Rb2KZnF6 (space group I4/m)
functional: r²SCAN
magnetic moment on the zinc atom: 0.28 Bohr magnetons

CuAu3Al2 (space group C2/m)
functional: r²SCAN
number of electrons in occupied 3d states per Cu atom: 9.8
centroid of the occupied Cu 3d PDOS (E$_F$ = 0): -2.66 eV
number of electrons in occupied 5d states per Au atom: 9.6
centroid of the occupied Au 5d PDOS (E$_F$ = 0): -5.37 eV
number of electrons in occupied 3p states per Al atom: 2.4
centroid of the occupied Al 3p PDOS (E$_F$ = 0): -4.54 eV

Rb$_2$LiAmBr$_6$ (space group Fm-3m)
functional: r2SCAN+rVV10
distance to the convex hull: 44 meV/atom
crystal binding energy relative to isolated atoms: 3.37 eV atom⁻¹
ρ: 4.52 g/cm³
E$_{form}$ (SOC): -1.899 eV atom⁻¹

Cu$_2$HgSiSe$_3$S (space group Cm)
functional: r2SCAN shifted to the HSE06 gap
n$_∞$: 2.97
high-frequency dielectric constant: 8.79
n(589 nm): 3.21
long-wavelength birefringence: 0.123
589 nm birefringence: 0.186
E$_{onset}$ (direct absorption, α = 1/μm): 1.11 eV

LaMoO$_4$ (space group I4$_1$/a)
functional: r2SCAN + spin-orbit coupling
spin-only magnetisation: 0.14 T

SrNiSn$_4$ (space group Cmcm)
functional: r²SCAN
hyperbolic window width: 0.00 eV
average interband ε₂ between 800 and 2500 nm: 54

C$_{12}$H$_9$Cl$_4$N$_2$O$_2$ (space group P-1)
functional: r2SCAN+rVV10
hole effective mass at 12° from [10−1]: 31 m₀
hole effective mass at 11° from the b axis: 45 m₀

Ti$_5$MnCo$_4$ (space group P4/mmm)
functional: r²SCAN
unscreened plasma frequency: 3.62 eV
rms electron group velocity at E$_F$: 3.66 ×10⁵ m/s
λ × ρ$_0$: 14.7 ×10⁻¹⁶ Ω m²
minimum plasma energy ħω_p: 2.90 eV
max. plasma freq.: 3.93 eV
ρλ product along the best axis: 12.7 ×10⁻¹⁶ Ω m²